Calculated properties

Compound; Space group; Theory; Result
intermetallic Sr2Au7In2; C2/m; DFT (r2SCAN); ΔH_f -0.51 eV atom⁻¹
C4H8CuO6; P-1; r2SCAN+rVV10; maximum spin moment within an atomic sphere 0.67 μ_B
Sr3Ca5Mn4Fe4O24; Cm; r2SCAN+U; "number of 3d electrons per manganese atom in filled states 4.8; manganese 3d band centre (filled states only, Fermi level at zero) -4.11 eV; number of 3d electrons per iron atom in filled states 5.6; iron 3d band centre (filled states only, Fermi level at zero) -5.90 eV; number of 2p electrons per oxygen atom in filled states 5.1; oxygen 2p band centre (filled states only, Fermi level at zero) -2.57 eV"
rutile HfO2; -; DFT (r2SCAN); "m_n* parallel to the (001) plane 1.1 m_0; effective mass of electrons along the crystallographic c axis 0.66 m_0"
scandium manganese tin carbide Sc2MnSnC; P4/mmm; DFT (r2SCAN); "optical reflectivity R at 450 nm 46 %; optical reflectivity R at 550 nm 43 %; optical reflectivity R at 633 nm 43 %; optical reflectivity R at 650 nm 45 %"
rhenium telluride ReTe2; P-1; r2SCAN+rVV10; "44 component of the elastic stiffness tensor in Voigt notation 4.6 GPa; 55 component of the elastic stiffness tensor in Voigt notation 15.4 GPa; 66 component of the elastic stiffness tensor in Voigt notation 63.5 GPa; 14 component of the elastic stiffness tensor in Voigt notation -1.6 GPa; 15 component of the elastic stiffness tensor in Voigt notation 0.4 GPa; 16 component of the elastic stiffness tensor in Voigt notation -2.8 GPa"
lithium iridium oxide Li6Ir2O7; P-1; DFT (r2SCAN); "average volume of lithium atoms by Bader partitioning 3.0 Å^3; average volume of iridium atoms by Bader partitioning 11.9 Å^3; average volume of oxygen atoms by Bader partitioning 13.9 Å^3"
K2Y2HfTe6; C2/m; r2SCAN+rVV10; "Hf–Te nearest-neighbor distance 2.91 Å; Y–Te nearest-neighbor distance 3.07 Å; K–Te nearest-neighbor distance 3.46 Å"
Cu2CoSeO6; C2/c; r2SCAN+U; "Co quadrupolar coupling constant C_Q (absolute value) 105 MHz; highest Co NQR frequency 22.0 MHz; zz component of the Se electric-field-gradient tensor in its principal axis system 7.29 ×10²¹ V/m²; electric field gradient asymmetry η at the selenium nucleus 0.76"
Heusler Fe2VSi; -; DFT (r2SCAN); "logarithmic volume derivative of the magnetic moment 3.17; bulk modulus under hydrostatic loading 207 GPa"
intermetallic TiVCo; Cmcm; DFT (r2SCAN); "number of 3d electrons per titanium atom in filled states 3.0; titanium 3d band centre (filled states only, Fermi level at zero) -2.06 eV; number of 3d electrons per vanadium atom in filled states 4.0; vanadium 3d band centre (filled states only, Fermi level at zero) -1.62 eV; number of 3d electrons per cobalt atom in filled states 7.8; cobalt 3d band centre (filled states only, Fermi level at zero) -2.60 eV"
tantalum niobium silicide TaNb4Si3; I4/mcm; DFT (r2SCAN); calculated band gap with SOC 0.00 eV
La6P2Te3Se; C2/m; r2SCAN+rVV10; "absorptive part of the interband relative permittivity at 3 eV 4.8; absorptive part of the interband relative permittivity at 5 eV 8.9"
YSc3(BO3)4; P-1; DFT (r2SCAN); "E above hull 14 meV/atom; cohesive energy of the solid 7.04 eV atom⁻¹; ρ 3.64 g cm⁻³"
CaCrAs2; R-3m; DFT (r2SCAN); "real part of the relative permittivity at 633 nm 9.3; imaginary relative permittivity (2nk) at 633 nm 9.6"
C4H8Cl2NpO3; C2/c; hybrid DFT (HSE06); calculated bandgap energy 3.04 eV
copper chromium hafnium sulfide CuCrHfS4; Imma; DFT (r2SCAN); "modulus of rigidity 42.1 GPa; tensile modulus 110 GPa; Poisson's ratio (μ) 0.30; ρ 5.37 g cm⁻³; bulk modulus under hydrostatic loading 91.5 GPa; universal anisotropy 0.21"
calcium magnesium manganese oxide CaMg6MnO8; P4/mmm; r2SCAN+U shifted to the HSE06 gap; "long-wavelength index of refraction 1.78; high-frequency relative permittivity 3.17; n(589 nm) 1.81; birefringence Δn at long wavelengths 0.013; double refraction for 589 nm light 0.015; V_d 46"
HgInBF4; C2/m; hybrid DFT (HSE06); "calculated smallest direct band-gap energy E_g,dir 1.08 eV; calculated band gap with SOC 0.93 eV; calculated direct band gap with SOC 1.02 eV"
ThRu2GeSi; I4mm; DFT (r2SCAN); "wavelength of the dip in reflectivity 410 nm; dip reflectance 39 %"
TcF6; Pnma; r2SCAN+rVV10 shifted to the HSE06 gap; "calculated offset of the absorption onset above the band gap 0.05 eV; photon energy hν at the 10 per micron onset of direct absorption 1.95 eV; direct absorption coefficient at 589 nm 26 per μm; ideal solar cell efficiency η (thickness L = 0.5 μm, direct absorption) 14.3 %"
BaLaS2F; P4/nmm; r2SCAN+rVV10; volume per atom 25.7 Å³ per atom
yttrium nickel fluoride YNiF6; P-1; r2SCAN+U; average electron effective mass 4.30 m_0
bismuth aluminum sulfide BiAlS3; Ama2; r2SCAN shifted to the HSE06 gap + SOC; "calculated offset of the absorption onset above the band gap 0.31 eV; photon energy hν at the 10 per micron onset of direct absorption 2.62 eV; direct absorption coefficient at 589 nm 0.00 per μm; ideal solar cell efficiency η (thickness L = 0.5 μm, direct absorption) 12.7 %"
GeNb4Se8; P63/mmc; DFT (r2SCAN); "real part of the relative permittivity at 633 nm 14; imaginary relative permittivity (2nk) at 633 nm 7.1"
intermetallic BaSrZn3; Cmcm; r2SCAN+rVV10; "optical reflectivity R at 450 nm 57 %; optical reflectivity R at 550 nm 68 %; optical reflectivity R at 633 nm 71 %; optical reflectivity R at 650 nm 72 %"
barium rhodium silicide BaRh4Si4; I4/m; DFT (r2SCAN); "ħω_p 3.26 eV; √⟨v_F²⟩ 4.34 ×10⁵ m/s; λ × ρ_0 21.7 ×10⁻¹⁶ Ω m²; minimum plasma frequency 2.63 eV; ω_p,max 4.25 eV; ρλ product along the best axis 14.2 ×10⁻¹⁶ Ω m²"
YScCS; P63mc; DFT (r2SCAN); "Sc–C nearest-neighbor distance 2.40 Å; Y–C nearest-neighbor distance 2.47 Å; Sc–S nearest-neighbor distance 2.69 Å"
SrCaZr8(PO4)12; P-1; r2SCAN + SOC; "valence-band spin splitting 0.00 meV; valence-band spin-splitting constant 0.00 eV Å; magnitude of the conduction-band spin splitting 0.00 meV; linear spin-splitting coefficient of the conduction band 0.00 eV Å"
Rb2Na2BaBi2; R-3m; r2SCAN+rVV10; energy separation between the two highest valence bands 0.00 eV
intermetallic CaLaAu4Zn2; P4/mmm; DFT (r2SCAN); "Au–Zn nearest-neighbor distance 2.93 Å; Ca–Au nearest-neighbor distance 2.93 Å; La–Au nearest-neighbor distance 3.08 Å"
Cu13MoSi3S16; P-43n; DFT (r2SCAN); ΔH_f -0.53 eV atom⁻¹